formula  symmetry  case  theory  remark  result
Ti8S3  C2/m, no. 12  (20-1) face, S termination above Ti (out of TiS) and S and, on the other side, S (out of TiS) termination above TiS  DFT-r2SCAN  -  mean E_surf 1.54 J m-2; mean surface stress (fxx + fyy)/2 (tension positive) 1.2 N/m
SbSe2  C2/m, no. 12  (001) face, Se termination above Sb  r²SCAN+rVV10  -  mean E_surf 0.21 J m-2; cleavage energy Ecl 26.1 meV/Å^2; mean surface stress (fxx + fyy)/2 (tension positive) 0.6 N/m
BaPtP  P213  (111) surface, ending in half a plane of Ba over P and, on the other side, ending in half a plane of Ba over Pt  DFT-r2SCAN  -  mean E_surf 0.86 J m-2; mean surface stress (fxx + fyy)/2 (tension positive) 0.6 N/m
Ti4In3Al  P4/mmm  (100) surface, ending in In2Al (out of In3Al) over 4 Ti and, on the other side, ending in In (out of In3Al) over 4 Ti  DFT-r2SCAN  -  mean E_surf 1.57 J m-2; mean surface stress (fxx + fyy)/2 (tension positive) 0.6 N/m
SmAg2Si2  I4/mmm, no. 139  (001) face, 2 Ag termination above Si and, on the other side, Si termination above Sm  DFT-r2SCAN  -  mean E_surf 1.34 J m-2; mean surface stress (fxx + fyy)/2 (tension positive) 1.3 N/m
CoGa2F9  C2/m  (001) surface, ending in half a plane of F over Ga  r²SCAN+U  -  mean E_surf 0.76 J m-2; occupied surface-state level above the bulk VBM 0.32 eV; energy separation of unfilled surface states below the conduction-band bottom 0.31 eV; mean surface stress (fxx + fyy)/2 (tension positive) -0.4 N/m
Zr3RuO  Cmcm, no. 63  (010) face, 2 O termination above Zr and, on the other side, Zr termination above 2 Zr  DFT-r2SCAN  -  mean E_surf 1.51 J m-2; mean surface stress (fxx + fyy)/2 (tension positive) -0.3 N/m
cubic Laves phase YAl2  -  (100) face, 2 Al termination above Y and, on the other side, Y termination above 2 Al  DFT-r2SCAN  -  mean E_surf 1.57 J m-2; mean surface stress (fxx + fyy)/2 (tension positive) 1.5 N/m
CH3NH3AsO2·H2O  P21  (001) surface, ending in H over 2 H (out of 3 H) and C and, on the other side, ending in H (out of 3 H) over O  r²SCAN+rVV10  -  mean E_surf 0.22 J m-2; mean surface stress (fxx + fyy)/2 (tension positive) 0.0 N/m
Mg13Al14  Im-3m, no. 229  (100) face, Mg5Al4 termination above 4 Mg and, on the other side, 4 Mg termination above 4 Al  DFT-r2SCAN  -  mean E_surf 0.84 J m-2; mean surface stress (fxx + fyy)/2 (tension positive) 0.9 N/m
L10 MnPt  -  (100) face, Pt termination above Mn and, on the other side, Mn termination above Pt  DFT-r2SCAN  -  mean E_surf 2.19 J m-2; mean surface stress (fxx + fyy)/2 (tension positive) 1.1 N/m
Mn3Nb(PO4)6  R3, no. 146  (10-11) face, O (out of 3 O) termination above Mn, P (out of PO) and O and, on the other side, O (out of PO) termination above O, P, 2 O (out of 3 O) and PO2  DFT-r2SCAN  The work function lies outside the usual range, so it may be wrong  mean E_surf 1.15 J m-2; mean surface stress (fxx + fyy)/2 (tension positive) -0.4 N/m
Fe3Al13  R3c, no. 161  (10-11) face, Al termination above FeAl3 and, on the other side, 3 Al termination above Fe  DFT-r2SCAN  -  mean E_surf 1.39 J m-2; mean surface stress (fxx + fyy)/2 (tension positive) 2.3 N/m
YScAu6  Pmm2  (010) surface, ending in YAu over 2 Au and, on the other side, ending in 2 Au over ScAu  DFT-r2SCAN  -  mean E_surf 1.20 J m-2; mean surface stress (fxx + fyy)/2 (tension positive) 1.1 N/m
Rh6Sn5B2  P-62m, no. 189  (0001) face, Sn2B termination above 3 Rh and, on the other side, 3 Rh termination above Sn3B  DFT-r2SCAN  -  mean E_surf 1.97 J m-2; mean surface stress (fxx + fyy)/2 (tension positive) 0.1 N/m
LaRu2Al2B  P4/mmm, no. 123  (001) face, La termination above Al and, on the other side, Al termination above Ru2B  DFT-r2SCAN  -  mean E_surf 1.43 J m-2; mean surface stress (fxx + fyy)/2 (tension positive) 1.1 N/m